First-principles data

GGA-PBEsol gives TiHfCdO5 [No. 36] a median optical transition energy of 6.793 eV.
r2SCAN+SOC gives GaPdRhBa2 [No. 129] (remark: doubtful) an average DOS within approximately ±0.2 eV of the Fermi level of 0.386 states/eV per atom.
PET-MAD-S 1.6 (machine-learned potential) gives AlLa6Te2 [No. 189] a C44 of 22.58 GPa, a Voigt-Reuss-Hill Poisson ratio ν_VRH of 0.360, a polycrystalline longitudinal elastic wave velocity v_l of 3.079 km s⁻¹, a polycrystalline transverse sound velocity of 1.441 km s⁻¹ and a Θ_D (elastic) of 151.3 K.
MACE-MPA-0 (machine-learned potential) gives PdAuIn2 [P-3m1] (remark: without LO-TO splitting) a top zone-centre optical mode of 159 cm⁻¹.
r2SCAN+SOC predicts that a (110)-oriented IrRuZrSc surface [No. 216] (4.5 Å thick layer) has a WF of 3.99 eV.
AM05 predicts that Pd substituting for Sn in Sr2SnO4 [P42/ncm] (1 in 4) (remark: doubtful: it includes the strain energy of another functional's geometry) has a substitution energy E_sub of 4.17 eV.
r2SCAN+SOC predicts that the (100) surface of Mg2PtPd3 [Cmmm] (4.0 Å film) has a WF of 4.49 eV.
r2SCAN+rVV10+SOC gives an As_S center (site 2 of 2) in TaHf2S4Se2 [No. 164] (site fraction 1/16) (remark: doubtful: it includes the strain energy of another functional's geometry) a substitution energy E_sub of 2.69 eV.
BEEF-vdW predicts that Cl substituting for S (site 2 of 3) in Hf3Sn2S3Se7 [P3m1] (1 in 9) (remark: doubtful: it includes the strain energy of another functional's geometry) has a substitution energy E_sub of 0.10 eV.
r2SCAN+SOC gives Cd substituting for Zn in Sc4Pd2NiZn [R-3m] (1 in 4) a substitution energy E_sub of 0.33 eV.
r²SCAN gives a (110)-oriented CsCl-type AuSc surface (9.5 Å thick layer) a surface energy γ of 1.24 J m⁻².
mBEEF gives ZrScS3 [No. 188] a mean atomic volume of 22.3 Å3/atom.
GGA-PBEsol predicts that Ag3SiTe4 [Pmn21] has a Θ_D (elastic) of 144.8 K.
PET-OMat-S (machine-learned potential) predicts that ZnNiHfMg [No. 216] has a shear modulus (VRH average) of 46.11 GPa, a Young's modulus E in the Hill approximation of 120.6 GPa, a C11 of 144.5 GPa, a C12 of 84.78 GPa, a C44 of 61.69 GPa and a Voigt-Reuss-Hill Poisson ratio ν_VRH of 0.308.
LDA gives the (11-20) surface of Sc2AsS [R-3m] (13.1 Å film) an average DOS within approximately ±0.2 eV of the Fermi level of 0.534 states/eV per atom.
GAM predicts that a (001)-oriented film of Ni2Mo (thickness ≈ 8 Å, indexed as {0001} in the underlying hexagonal cell, Pd substituted for the outermost Ni) has a calculated energy gap of 0.00 eV.
r2SCAN+rVV10 predicts that a (10-10)-oriented MnCsBr3 surface [No. 194] (6.5 Å thick layer) (remark: not the ground state; doubtful: it includes the strain energy of another functional's geometry) has a surface energy γ of 0.17 J m⁻².
r²SCAN predicts that a (11-20)-oriented CoFe5Mn2 surface [No. 187] (3.7 Å thick layer) has an average DOS within approximately ±0.2 eV of the Fermi level of 0.715 states/eV per atom, a spin polarisation of the electronic states near the Fermi level of -60.34 % and a maximum local spin moment of 4.208 Bohr magnetons.
r²SCAN predicts that a (010)-oriented film of BiSb3Te6 (~8 Å thick, indexed on the ordered crystal's axes, outermost Te replaced by S) has an ionization potential of 5.05 eV.
GGA-PBEsol predicts that PdNi4Ru [No. 123] has a lattice constant a of 2.580 Å, a lattice parameter c of 10.48 Å, a mass per unit volume of 10.53 g/cm³, an average nearest-neighbour interatomic distance of 2.484 Å and an average nearest-neighbor distance around Ni (CN = 12) of 2.531 Å.
r²SCAN predicts that a Na_Mg center in trirutile Ta2MgO6 (site fraction 1/4) has a lattice constant a of 4.756 Å, a lattice parameter c of 9.248 Å, an average distance from the dopant site to its 6 nearest neighbors of 2.231 Å and a ΔV/V (per-atom volumes) of 1.980 %.
PBEsol+D3(BJ) gives Ag an average DOS within approximately ±0.2 eV of the Fermi level of 0.271 states/eV per atom and a mean magnitude of the group velocity on the Fermi surface of 13.97 10⁵ m/s.
r2SCAN+SOC gives a Te_Se center (site 2 of 7) in Zn2Cd2Be3Se7 [No. 8] (site fraction 1/21) (remark: doubtful: it includes the strain energy of another functional's geometry) a substitution energy E_sub of 0.60 eV.
r²SCAN gives BaTiV2O8 [P-3m1] a calculated energy gap of 2.67 eV.